Within optB88-vdW, GaInSSe in Cm, monoclinic (remark: doubtful: it includes the strain energy of another functional's geometry) is found to have a ΔH_f of -0.62 eV atom⁻¹.

In2GeO in R-3m was studied in PBEsol, where its ΔH_f equals -0.53 eV atom⁻¹.